{"formula": "ZnSrBa2", "sg": "#123", "xc": "r2SCAN", "resistivity times mean free path, ρλ (in the basal plane) [10⁻¹⁶ Ω m²]": 20.49, "resistivity times mean free path, ρλ (along c) [10⁻¹⁶ Ω m²]": 21.16}
{"formula": "InTlRb2Br4", "sg": "#10", "xc": "r²SCAN+SOC", "energy of formation [eV per atom]": -1.48}
{"formula": "SnSi3", "sg": "P-4m2", "case": "at 0.5 GPa", "xc": "PET-MAD-S 1.6 (machine-learned potential)", "volume [Å³ per atom]": 23.3}
{"formula": "Mg2GaBiO6", "sg": "R3", "case": "-3% biaxial strain in the (10-10) plane", "xc": "PBEsol", "energy relative to the unstrained cell [meV/atom]": 17.70, "mean in-plane stress, positive in tension [GPa]": -8.779}
{"formula": "HfTi6SiC4", "sg": "#187", "xc": "HSE06", "volume [Å³ per atom]": 12.7}
{"formula": "Au5GeSb", "sg": "P4/mmm", "xc": "LDA", "volume [Å³ per atom]": 18.4}
{"formula": "Ga3ZnZr2", "sg": "#166", "xc": "PBEsol", "energy of formation [eV per atom]": -0.55}
{"formula": "W3Ge5As", "sg": "#5", "xc": "PBEsol", "density of states within about 0.2 eV of the Fermi level [states/eV per atom]": 0.330, "shear modulus (Hill average) [GPa]": 85.04, "Young's modulus (Hill average) [GPa]": 221.3, "Poisson's ratio (Hill average)": 0.301, "longitudinal speed of sound in a polycrystal [km/s]": 4.974, "transverse speed of sound in a polycrystal [km/s]": 2.653}
{"formula": "InHOSe", "sg": "#11", "xc": "HSE06", "calculated smallest direct gap [eV]": 1.776}
{"formula": "Cu2OSe", "sg": "#9", "xc": "BEEF-vdW", "density of states within about 0.2 eV of the Fermi level [states/eV per atom]": 0.875}
{"formula": "Zn7S2Se2Te3", "sg": "C2/m", "xc": "r2SCAN", "mean distance from the Zn site to its 6 nearest neighbours [Å]": 2.741}
{"formula": "arsenopyrite iron arsenide sulfide", "case": "1.5 GPa", "xc": "r2SCAN", "elastic Debye temperature [K]": 618.8}
{"formula": "NbTaSrCa3O9", "sg": "#156", "xc": "MACE-MPA-0 (machine-learned potential)", "volume [Å³ per atom]": 15.8}
{"formula": "Cd2Be2STe3", "sg": "#25", "xc": "HSE06", "density [g/cm³]": 5.267, "mean distance to the nearest neighbour [Å]": 2.510, "lattice constant a [Å]": 4.095, "lattice constant b [Å]": 4.165, "lattice constant c [Å]": 12.16, "mean distance from the Cd site to its 4 nearest neighbours [Å]": 2.728}
{"formula": "Pd2Zr", "sg": "#139", "xc": "r²SCAN+D3(BJ)-ATM", "volume [Å³ per atom]": 17.0}
{"formula": "InMgCa", "sg": "#139", "xc": "r²SCAN+SOC", "volume [Å³ per atom]": 28.0}